compound; symmetry; case; method; remark; result
pyrite-type N₂Pt; -; +2.4% (001) biaxial strain; DFT-PBEsol; -; "total energy per atom referenced to zero strain 25.82 meV atom⁻¹; mean in-plane stress (negative in compression) 17.50 GPa"
CuPb2As3; Cc; +3% biaxial strain in the (010) plane, other dimensions held; PET-MAD-S 1.6 (machine-learned potential); -; "total energy per atom referenced to zero strain 17.55 meV atom⁻¹; mean in-plane stress (negative in compression) 3.197 GPa"
cubic spinel Ge₃N₄; -; uniaxial strain ∥ [001]: +2%; PET-OMAD-S (machine-learned potential); -; "total energy per atom referenced to zero strain 3.357 meV atom⁻¹; uniaxial tensile stress (negative in compression) 5.412 GPa"
Hg2SeTe; R3m; +3% biaxial strain in the (11-20) plane; Stillinger-Weber (force field); -; "total energy per atom referenced to zero strain 11.60 meV atom⁻¹; mean in-plane stress (negative in compression) 1.941 GPa"
Bi₄O₇; P1̄; +3% (100) biaxial strain; SevenNet-l3i5 (machine-learned potential); -; "total energy per atom referenced to zero strain 12.29 meV atom⁻¹; mean in-plane stress (negative in compression) 3.794 GPa"
In2O3; Pbcn; +3% biaxial strain in the (001) plane; DFT-PBEsol; -; "total energy per atom referenced to zero strain 18.71 meV atom⁻¹; mean in-plane stress (negative in compression) 7.829 GPa"
O₅Ta₂; Pmmn; uniaxial strain ∥ [010]: +1.5%; PET-OMAD-S (machine-learned potential); doubtful; "total energy per atom referenced to zero strain 2.334 meV atom⁻¹; uniaxial tensile stress (negative in compression) 3.666 GPa"
Ag₂KSbSe₄; I4̄2m; -0.5% (100) biaxial strain; r2SCAN-L; -; "total energy per atom referenced to zero strain -6.355 meV atom⁻¹; mean in-plane stress (negative in compression) 0.463 GPa"
Ca₂SSe; R3̄m; uniaxial strain ∥ [0001]: +0.75%; DFT-r2SCAN; -; "total energy per atom referenced to zero strain 0.318 meV atom⁻¹; uniaxial tensile stress (negative in compression) 0.616 GPa"
GaInO₇Zn₄; P6₃/mmc; uniaxially strained by +3% along [11̄00], zero transverse strain; DFT-PBEsol; -; "total energy per atom referenced to zero strain 7.290 meV atom⁻¹; uniaxial tensile stress (negative in compression) 6.505 GPa"
CsN₄RbV₂; F4̄3m; uniaxial strain ∥ [110]: +2%; DFT-PBEsol; -; "total energy per atom referenced to zero strain 2.494 meV atom⁻¹; uniaxial tensile stress (negative in compression) 2.298 GPa"
Al₂GaNP₂; P3m1; +1% (0001) biaxial strain; DFT-r2SCAN; -; "total energy per atom referenced to zero strain 2.300 meV atom⁻¹; mean in-plane stress (negative in compression) 2.217 GPa"
CdS₂SeZn₂; C222; +0.5% (001) biaxial strain; PET-MAD-S 1.6 (machine-learned potential); -; "total energy per atom referenced to zero strain 0.335 meV atom⁻¹; mean in-plane stress (negative in compression) 0.542 GPa"
AlBN₂; Pmn2₁; -1.5% biaxial strain parallel to (001), zero out-of-plane strain; DFT-PBEsol; -; "total energy per atom referenced to zero strain 8.345 meV atom⁻¹; mean in-plane stress (negative in compression) -11.19 GPa"
As₄Ga₃In₂Sb; R3m; +2% (0001) biaxial strain; PET-OMAD-S (machine-learned potential); -; "total energy per atom referenced to zero strain 6.355 meV atom⁻¹; mean in-plane stress (negative in compression) 1.884 GPa"
Al₃Bi₂GaP₂; R3m; +0.75% (0001) biaxial strain; MACE-MPA-0 (machine-learned potential); -; "total energy per atom referenced to zero strain 0.829 meV atom⁻¹; mean in-plane stress (negative in compression) 0.676 GPa"
CaO₂; Cmcm; -3% (001) biaxial strain; DFT-PBEsol; -; "total energy per atom referenced to zero strain 15.46 meV atom⁻¹; mean in-plane stress (negative in compression) -6.037 GPa"
tetragonal C₂Sr; -; -0.5% (100) biaxial strain; DFT-r2SCAN; -; "total energy per atom referenced to zero strain 0.467 meV atom⁻¹; mean in-plane stress (negative in compression) -0.719 GPa"
ZrNiCuAl; F-43m; +1.5% biaxial strain in the (001) plane; EAM (force field); -; "total energy per atom referenced to zero strain -0.105 meV atom⁻¹; mean in-plane stress (negative in compression) 0.032 GPa"
TiPt5P; P4/mmm; +0.75% shear strain between [110] and [001]; MACE-MPA-0 (machine-learned potential); -; "total energy per atom referenced to zero strain 0.136 meV atom⁻¹; τ 0.373 GPa"
BaNiO₃; P6₃mc; uniaxial strain ∥ [112̄0]: +1.5%; PET-OMat-S (machine-learned potential); -; "total energy per atom referenced to zero strain 1.260 meV atom⁻¹; uniaxial tensile stress (negative in compression) 1.929 GPa"
GeSi3C3Sn; Cm; +1% biaxial strain in the (010) plane, other dimensions held; DFT-PBEsol; -; "total energy per atom referenced to zero strain 2.970 meV atom⁻¹; mean in-plane stress (negative in compression) 3.516 GPa"
Mg₃O₅Zn₂; C2/m; +1.5% (010) biaxial strain; DFT-r2SCAN; -; "total energy per atom referenced to zero strain 4.872 meV atom⁻¹; mean in-plane stress (negative in compression) 5.396 GPa"
alpha-GeTe; R3m; +0.5% biaxial strain in the (0001) plane; mBEEF; -; "total energy per atom referenced to zero strain 0.788 meV atom⁻¹; mean in-plane stress (negative in compression) 0.484 GPa"
LiNbO3-type O₃SnZn; R3c; uniaxial strain ∥ [0001]: +0.75%; rigid-ion Morse (force field); -; "total energy per atom referenced to zero strain 0.475 meV atom⁻¹; uniaxial tensile stress (negative in compression) 1.834 GPa"
Sc₂Se₃; Pnma; +4.5% (001) biaxial strain; vdW-DF3-opt1; -; "total energy per atom referenced to zero strain 32.74 meV atom⁻¹; mean in-plane stress (negative in compression) 5.302 GPa"
Br₃IPt₂; P1; -2% (001) biaxial strain; PET-MAD-S 1.6 (machine-learned potential); -; "total energy per atom referenced to zero strain 1.217 meV atom⁻¹; mean in-plane stress (negative in compression) -0.293 GPa"
zinc-blende HgTe; -; +2.4% (001) biaxial strain; CAM-B3LYP; doubtful: the run may have ended in a false, metastable or unconverged electronic or spin state; "total energy per atom referenced to zero strain 15.87 meV atom⁻¹; mean in-plane stress (negative in compression) 1.014 GPa"
Al₃GaN₄; R3m; -1% (0001) biaxial strain; BEEF-vdW; -; "total energy per atom referenced to zero strain 3.342 meV atom⁻¹; mean in-plane stress (negative in compression) -4.818 GPa"
Al₃CuNiPt; P3m1; uniaxial strain ∥ [11̄00]: -1.2%; DFT-PBEsol; doubtful; total energy per atom referenced to zero strain 0.544 meV atom⁻¹
Ga₂In₃P₃Sb₂; R3m; uniaxially strained by +3% along [11̄00], zero transverse strain; PBEsol0+SOC; -; "total energy per atom referenced to zero strain 8.526 meV atom⁻¹; uniaxial tensile stress (negative in compression) 3.087 GPa"
BaMgPd₂Zn₂; P3̄m1; -0.5% (112̄0) biaxial strain; PET-OMat-S (machine-learned potential); -; "total energy per atom referenced to zero strain 0.251 meV atom⁻¹; mean in-plane stress (negative in compression) -0.376 GPa"